* amorphous multicomponent oxide with In, Ga and Zn cations in a mole ratio of 4:1:1, O atom (bonded to 2 In, 1 Ga and 1 Zn; 3.98 Å from the defect) at an O vacancy holding one H (charge -1; as H on metal; the missing O was bonded to 4 In; nearest metals In at 1.8 Å, In at 2.1 Å, In at 2.5 Å, In at 2.5 Å and Ga at 3.4 Å): HSE06 on r2SCAN geometries (remark: such values missed their lab check; a learned potential made the glass; it may ionize in a larger cell; metals trap two of the electrons, and in HSE06 such forms are almost never as stable as charge +1) nuclear quadrupole coupling constant C_Q of ¹⁷O 3.54 MHz
* amorphous multicomponent oxide with In, Ga and Zn cations in a mole ratio of 3:2:1, O atom (bonded to 1 In and 2 Ga; 2.76 Å from the defect) at interstitial H (charge +1; as a hydroxyl; nearest metals Ga at 2.5 Å, In at 2.6 Å, Ga at 2.6 Å, In at 2.7 Å and In at 2.8 Å): HSE06 on r2SCAN geometries (remark: such values missed their lab check; a learned potential made the glass) nuclear quadrupole coupling constant C_Q of ¹⁷O 4.11 MHz
* amorphous multicomponent oxide with In, Ga and Zn cations in a mole ratio of 2:3:1, O atom (neighbours Ga at 1.84 Å (which has 4 O), In at 2.02 Å (4 O), In at 2.08 Å (5 O); 2.44 Å from the defect) at an O vacancy holding one H (charge +1; as H on metal; the missing O was bonded to 3 In and 1 Ga; nearest metals In at 2.3 Å, In at 2.4 Å, Ga at 2.4 Å, In at 2.5 Å and Ga at 2.8 Å): HSE06 on r2SCAN geometries (remark: such values missed their lab check; a learned potential made the glass) nuclear quadrupole coupling constant C_Q of ¹⁷O 5.32 MHz, electric-field-gradient (EFG) asymmetry η 0.22
* amorphous InZnO_x (In/Zn = 5/1), O atom (bonded to 3 In and 1 Zn; 3.34 Å from the defect) at an O vacancy (charge +2; the missing O was bonded to 2 In and 2 Zn; nearest metals Zn at 2.3 Å, In at 2.4 Å, In at 2.4 Å, Zn at 2.7 Å and In at 3.8 Å): LAK on r2SCAN geometries (remark: such values missed their lab check; a learned potential made the glass) nuclear quadrupole coupling constant C_Q of ¹⁷O -1.67 MHz
* amorphous multicomponent oxide with In, Ga and Zn cations in a mole ratio of 1:2:1, O atom (bonded to 2 Ga and 1 Zn; 2.85 Å from the defect) at an O vacancy holding two H (charge +2; as one H on metal and a hydroxyl; the missing O was bonded to 1 In, 1 Ga and 1 Zn; nearest metals Zn at 1.9 Å, Ga at 2.1 Å, In at 2.9 Å, Ga at 3.3 Å and Ga at 3.3 Å): HSE06 on r2SCAN geometries (remark: such values missed their lab check; a learned potential made the glass) nuclear quadrupole coupling constant C_Q of ¹⁷O 4.94 MHz
* amorphous GaZnO_x (Ga/Zn = 1/5), O atom (bonded to 4 Zn; 3.96 Å from the defect) at an O vacancy holding one H (charge +1; as H on metal; the missing O was bonded to 4 Zn; nearest metals Zn at 1.6 Å, Zn at 2.0 Å, Zn at 2.1 Å, Zn at 2.9 Å and Zn at 3.5 Å): r2SCAN (remark: such values missed their lab check; a learned potential made the glass) nuclear quadrupole coupling constant C_Q of ¹⁷O -2.41 MHz, electric-field-gradient (EFG) asymmetry η 0.73
* amorphous InZnO_x (In/Zn = 2/1), O atom (bonded to 2 In and 1 Zn; 3.04 Å from the defect) at an O vacancy holding two H (charge +2; as one H on metal and a hydroxyl; the missing O was bonded to 2 In and 2 Zn; nearest metals Zn at 2.2 Å, In at 2.2 Å, Zn at 2.3 Å, In at 2.6 Å and In at 2.9 Å): HSE06 on r2SCAN geometries (remark: such values missed their lab check; a learned potential made the glass; includes a lasting rearrangement of the glass) nuclear quadrupole coupling constant C_Q of ¹⁷O 5.65 MHz
* amorphous InZnO_x (In/Zn = 1/2), O atom (neighbours Zn at 1.91 Å (which has 4 O), In at 2.09 Å (5 O), In at 2.21 Å (5 O), In at 2.46 Å (5 O); 2.91 Å from the defect) at an O vacancy holding one H (charge +1; as H on metal; the missing O was bonded to 3 In and 2 Zn; nearest metals Zn at 1.9 Å, In at 2.1 Å, In at 2.5 Å, In at 2.7 Å and Zn at 2.7 Å): HSE06 on r2SCAN geometries (remark: such values missed their lab check; a learned potential made the glass) nuclear quadrupole coupling constant C_Q of ¹⁷O -4.14 MHz, electric-field-gradient (EFG) asymmetry η 0.84
* amorphous multicomponent oxide with In, Ga and Zn cations in a mole ratio of 1:3:6, O atom (bonded to 1 Ga and 3 Zn at 1.89 to 2.12 Å), pristine, quenched model 8: r2SCAN (remark: such values missed their lab check; a learned potential made the glass; the sign means little, as η is near 1) nuclear quadrupole coupling constant C_Q of ¹⁷O 3.54 MHz, electric-field-gradient (EFG) asymmetry η 0.90
* amorphous InGaO_x (In/Ga = 1/5), O atom (bonded to 1 In and 2 Ga; 3.67 Å from the defect) at an O vacancy holding one H (charge +1; as H on metal; the missing O was bonded to 3 Ga; nearest metals Ga at 2.0 Å, Ga at 2.1 Å, Ga at 2.2 Å, In at 3.5 Å and In at 3.7 Å): HSE06 on r2SCAN geometries (remark: such values missed their lab check; a learned potential made the glass) nuclear quadrupole coupling constant C_Q of ¹⁷O 5.65 MHz
* amorphous InGaO_x (In/Ga = 3/1), O atom (bonded to 3 In and 1 Ga; to 2 In and 2 Ga without the defect; 3.57 Å from the defect) at an O vacancy (charge 0; the missing O was bonded to 2 In and 2 Ga; nearest metals Ga at 1.7 Å, In at 2.3 Å, Ga at 2.4 Å, In at 2.5 Å and Ga at 3.5 Å): HSE06 on r2SCAN geometries (remark: such values missed their lab check; a learned potential made the glass; the structure isn't a minimum in HSE06; it may ionize in a larger cell) nuclear quadrupole coupling constant C_Q of ¹⁷O -3.29 MHz
* amorphous GaZnO_x (Ga/Zn = 1/1), O atom (of a hydroxyl; neighbours Ga at 1.93 Å (which has 5 O), Zn at 2.02 Å (5 O), Zn at 2.14 Å (4 O); H at 0.983 Å; 0.98 Å from the defect) at interstitial H (charge +1; as a hydroxyl; nearest metals Zn at 2.3 Å, Ga at 2.6 Å, Ga at 2.6 Å, Zn at 2.6 Å and Zn at 2.7 Å): HSE06 on r2SCAN geometries (remark: such values missed their lab check; a learned potential made the glass) nuclear quadrupole coupling constant C_Q of ¹⁷O -5.51 MHz, electric-field-gradient (EFG) asymmetry η 0.47
* amorphous multicomponent oxide with In, Ga and Zn cations in a mole ratio of 1:4:1, O atom (bonded to 2 Ga and 1 Zn; 2.94 Å from the defect) at interstitial H (charge +1; as a hydroxyl; nearest metals Ga at 2.3 Å, Ga at 2.6 Å, In at 2.7 Å, Zn at 3.0 Å and Ga at 3.2 Å): HSE06 on r2SCAN geometries (remark: such values missed their lab check; a learned potential made the glass) nuclear quadrupole coupling constant C_Q of ¹⁷O 6.45 MHz
* a-InGaZnO4 model prepared by cooling at 270 K/ps, O atom (bonded to 4 In; to 3 In without the defect; 3.96 Å from the defect) at interstitial H (charge +1; as a hydroxyl; nearest metals Ga at 2.4 Å, Zn at 2.5 Å, Ga at 3.2 Å, Ga at 3.3 Å and In at 3.4 Å): r2SCAN (remark: such values missed their lab check; a learned potential made the glass) nuclear quadrupole coupling constant C_Q of ¹⁷O 3.57 MHz, electric-field-gradient (EFG) asymmetry η 0.68
* amorphous GaZnO_x (Ga/Zn = 5/1), O atom (bonded to 2 Ga; to 3 Ga without the defect; 3.03 Å from the defect) at interstitial H (charge +1; as a hydroxyl; nearest metals Ga at 2.4 Å, Ga at 2.5 Å, Ga at 2.9 Å, Ga at 3.0 Å and Ga at 3.0 Å): r2SCAN (remark: such values missed their lab check; a learned potential made the glass) nuclear quadrupole coupling constant C_Q of ¹⁷O 5.31 MHz, electric-field-gradient (EFG) asymmetry η 0.70
* amorphous multicomponent oxide with In, Ga and Zn cations in a mole ratio of 2:1:2, O atom (bonded to 1 In, 1 Ga and 1 Zn; 3.96 Å from the defect) at interstitial H (charge +1; as a hydroxyl; nearest metals Zn at 2.4 Å, Zn at 2.5 Å, Zn at 2.5 Å, In at 2.6 Å and In at 3.0 Å): LAK on r2SCAN geometries (remark: such values missed their lab check; a learned potential made the glass; includes a lasting rearrangement of the glass) nuclear quadrupole coupling constant C_Q of ¹⁷O 4.48 MHz
* amorphous InGaO_x (In/Ga = 2/1), O atom (bonded to 2 In and 1 Ga; 2.66 Å from the defect) at interstitial H (charge -1; as H on metal; nearest metals In at 1.9 Å, In at 1.9 Å, Ga at 2.6 Å, In at 3.2 Å and Ga at 3.3 Å): LAK on r2SCAN geometries (remark: such values missed their lab check; a learned potential made the glass; usually not the lowest form at this charge; includes a lasting rearrangement of the glass) nuclear quadrupole coupling constant C_Q of ¹⁷O 5.10 MHz
* amorphous InZnO_x (In/Zn = 1/1), O atom (bonded to 2 In and 2 Zn at 2.08 to 2.12 Å), pristine, quenched model 5: HSE06 on r2SCAN geometries (remark: such values missed their lab check; a learned potential made the glass) nuclear quadrupole coupling constant C_Q of ¹⁷O 2.67 MHz
* amorphous Ga-Zn oxide (Ga:Zn = 2:1), O atom (bonded to 1 Ga and 2 Zn; 3.10 Å from the defect) at an O vacancy (charge +2; the missing O was bonded to 3 Ga; nearest metals Ga at 2.0 Å, Ga at 2.5 Å, Ga at 3.1 Å, Ga at 3.5 Å and Ga at 3.5 Å): HSE06 on r2SCAN geometries (remark: such values missed their lab check; a learned potential made the glass) nuclear quadrupole coupling constant C_Q of ¹⁷O -4.48 MHz
* amorphous In2O3, O atom (bonded to 4 In at 2.16 to 2.22 Å), pristine, quenched model 6: r2SCAN (remark: such values missed their lab check; a learned potential made the glass) nuclear quadrupole coupling constant C_Q of ¹⁷O 1.82 MHz, electric-field-gradient (EFG) asymmetry η 0.83
* amorphous InGaO_x (In/Ga = 1/2), O atom (bonded to 1 In and 2 Ga at 1.83 to 2.07 Å), pristine, quenched model 4: HSE06 on r2SCAN geometries (remark: such values missed their lab check; a learned potential made the glass) nuclear quadrupole coupling constant C_Q of ¹⁷O 5.60 MHz
* amorphous multicomponent oxide with In, Ga and Zn cations in a mole ratio of 5:1:6, O atom (bonded to 2 In and 2 Zn at 2.09 to 2.26 Å), pristine, quenched model 5: HSE06 on r2SCAN geometries (remark: such values missed their lab check; a learned potential made the glass) nuclear quadrupole coupling constant C_Q of ¹⁷O 4.75 MHz
* amorphous InGaO_x (In/Ga = 1/1), O atom (bonded to 1 In and 2 Ga at 1.84 to 2.11 Å), pristine, quenched model 7: HSE06 on r2SCAN geometries (remark: such values missed their lab check; a learned potential made the glass) nuclear quadrupole coupling constant C_Q of ¹⁷O 6.20 MHz
* amorphous Ga2O3, O atom (bonded to 3 Ga; 2.97 Å from the defect) at an O vacancy (charge +2; the missing O was bonded to 3 Ga; nearest metals Ga at 2.0 Å, Ga at 2.2 Å, Ga at 2.6 Å, Ga at 3.1 Å and Ga at 3.4 Å): r2SCAN (remark: such values missed their lab check; a learned potential made the glass) nuclear quadrupole coupling constant C_Q of ¹⁷O 4.62 MHz, electric-field-gradient (EFG) asymmetry η 0.67
* amorphous In-Ga-Zn oxide (In:Ga:Zn = 3:1:1), O atom (bonded to 2 In and 1 Ga; 3.24 Å from the defect) at an O vacancy (charge +2; the missing O was bonded to 4 In; nearest metals In at 2.2 Å, In at 2.4 Å, In at 2.5 Å, In at 2.8 Å and Zn at 3.3 Å): HSE06 on r2SCAN geometries (remark: such values missed their lab check; a learned potential made the glass; includes a lasting rearrangement of the glass) nuclear quadrupole coupling constant C_Q of ¹⁷O 3.85 MHz
* amorphous InZnO_x (In/Zn = 1/3), O atom (bonded to 2 In and 2 Zn; 2.71 Å from the defect) at an O vacancy holding one H (charge +1; as H on metal; the missing O was bonded to 1 In and 3 Zn; nearest metals In at 1.8 Å, Zn at 2.1 Å, Zn at 2.2 Å, Zn at 2.2 Å and In at 3.3 Å): HSE06 on r2SCAN geometries (remark: such values missed their lab check; a learned potential made the glass) nuclear quadrupole coupling constant C_Q of ¹⁷O -2.48 MHz
* amorphous In-Ga-Zn oxide (In:Ga:Zn = 1:1:2), O atom (bonded to 1 In, 1 Ga and 1 Zn; 1.57 Å from the defect) at interstitial H (charge +1; as a hydroxyl; nearest metals Ga at 2.5 Å, Zn at 2.6 Å, Ga at 2.7 Å, In at 2.7 Å and In at 2.8 Å): HSE06 on r2SCAN geometries (remark: such values missed their lab check; a learned potential made the glass; includes a lasting rearrangement of the glass; the sign means little, as η is near 1) nuclear quadrupole coupling constant C_Q of ¹⁷O 3.27 MHz